Computed values

| formula | space group | system | theory | remark | result | experiment |
|---|---|---|---|---|---|---|
| Al2Ga2P2BiSb | Pmm2 | - | HSE | - | energy of formation -0.29 eV/atom | - |
| tetragonal MgPt2In | I4/mmm | biaxial ε∥ = +3%, (001) plane | r2SCAN-L | - | density of states within about 0.2 eV of the Fermi level 0.470 states/eV per atom; mean Fermi velocity 6.769 10⁵ m/s; energy relative to the unstrained cell 9.208 meV/atom; mean in-plane stress, positive in tension 1.880 GPa | - |
| rhombohedral Cd2Mg3STe4 | R3m | - | r²SCAN | without LO-TO splitting | top optical phonon 287 cm-1 | - |
| tetragonal CuGaI4 | I-4 | at 2 gigapascals | HSE | without LO-TO splitting | top optical phonon 224 cm-1 | - |
| Ta4W | I4/m | - | HSE | - | energy of formation -0.06 eV/atom | - |
| orthorhombic NbNi3 | Fmmm | - | GGA-PBEsol | - | transverse speed of sound in a polycrystal 3.250 km/s; elastic Debye temperature 474.5 K | - |
| fcc Pt | - | biaxial ε∥ = +0.75%, (111) plane | MGGAC | - | density of states within about 0.2 eV of the Fermi level 1.691 states/eV per atom; mean Fermi velocity 4.194 10⁵ m/s; Drude plasma energy (mean over directions) 8.591 eV; Drude plasma energy (in the basal plane) 8.442 eV; Drude plasma energy (along c) 8.882 eV; resistivity times mean free path, ρλ (mean over directions) 3.959 10⁻¹⁶ Ω m² | unstrained Pt (Fm-3m): plasma energy 6.6 eV (300 K, infrared Drude fit); unstrained Pt (fcc, Fm-3m): plasma energy 5.15 eV (optical) |
| Sc2IrAg | Fm-3m | on the lattice of Sc2IrCu | LAK | - | density of states within about 0.2 eV of the Fermi level 0.457 states/eV per atom; mean Fermi velocity 5.448 10⁵ m/s | - |